DFT results

With DFT (r2SCAN), we obtain for tetragonal Ga$_2$S$_2$Te [I4$_1$md] a lattice constant a of 7.138 Å and a lattice constant c of 10.23 Å.
Calculations on a neutral As-on-Pd antisite in La2PdAs2 [P63/mmc] (30-atom cell) with r²SCAN+SOC yield a D(E) averaged from about 0.4 eV below to about 0.4 eV above E$_F$ of 0.256 states/eV per atom.